Computed values

With B3LYP-D4/C-PCM with no outer waters, we obtain for [Ru(CH3N5)(OH)2(H2O)3]+ in aqueous media (octahedral, doublet, ligand bound by 1 ring N, protonated at ring N; ligand, in any protonation state: 5-aminotetrazolate) a bond distance from Ru to the endocyclic N atom of the ligand of 2.039 Å, a shortest Ru–OH bond length of 1.942 Å, a Ru–OH bond length (max) of 1.960 Å, a distance from Ru to the nearest coordinated water oxygen of 2.149 Å and a max. ruthenium–water bond length r(Ru–Ow) of 2.157 Å.

With B3LYP-D4/C-PCM with no outer waters, we obtain for the [Ru(C3H4N2)2(H2O)4]³⁺ complex in water (octahedral, doublet, ligand bound by 2 ring N, protonated at ring N ×2; ligand, in any protonation state: pyrazole) a bond distance from Ru to the endocyclic N atom of the ligand of 1.996 Å, a distance from Ru to the nearest coordinated water oxygen of 2.086 Å and a max. ruthenium–water bond length r(Ru–Ow) of 2.105 Å.